Simulation summary

## orthorhombic TaHfB4 in Pmmm, orthorhombic
WC results
V/N: 9 Å3/atom

## tetragonal Zr2HfSiO8 in I-42m, tetragonal
DFT (PBEsol) results
m_h* (harmonic average over directions): 2.017 m0
isotropic shear modulus μ (Hill approximation): 48.23 GPa
modulus of elasticity (Hill average): 135.2 GPa
elastic tensor component C11: 376.4 GPa
elastic tensor component C12: 218.1 GPa
elastic tensor component C13: 131.8 GPa

## hexagonal PdZrSi in P-6m2, hexagonal
LDA (VWN) results
average DOS within approximately ±0.4 eV of the Fermi level: 0.466 states/eV per atom

## cubic CoPd7 in Fm-3m, cubic
optB86b-vdW+SOC results
net magnetization: 0.5 μB per atom